Computed values

According to r2SCAN+rVV10, an O vacancy near the interface of monoclinic HfO2(001) on amorphous SiO2 (2.2 Å into the amorphous SiO2 from interface 1, total charge 0, reaction: among the atoms of Si-Si + NH3, a step that breaks Si-Si and N-H and forms Hf-O, Hf-N, Hf-O, Si-O and Si-H) (remark: one path at one site in one model; not checked against measurements) has an energy of the initial state relative to the neutral site alone and NH3 in the gas of -0.69 eV and an energy of the final state relative to the neutral site alone and NH3 in the gas of -3.00 eV. According to HSE, a regular Si-O bond near the interface of orthorhombic Hf0.5Zr0.5O2(100) on amorphous SiO2 (0.6 Å into the amorphous SiO2 from interface 1, total charge 0, reaction: among the atoms of Si-O + NH3, a step that breaks Hf-O, Hf-O and N-H and forms Hf-O and O-H) (remark: one path at one site in one model; not checked against measurements) has an energy of the initial state relative to the neutral site alone and NH3 in the gas of -1.39 eV and an energy of the final state relative to the neutral site alone and NH3 in the gas of 1.07 eV. According to HSE, regular Si-O bonding site near the all-amorphous interface of La₂O₃ on SiO₂ (2.7 Å into the amorphous SiO2 from interface 1, total charge 0, reaction: Si-O + NH3 → Si-NH2 + H-O) (remark: one path at one site in one model; not checked against measurements) has an energy of the initial state relative to the neutral site alone and NH3 in the gas of -0.30 eV, an energy of the transition state relative to the neutral site alone and NH3 in the gas of 2.28 eV and an energy of the final state relative to the neutral site alone and NH3 in the gas of -0.38 eV.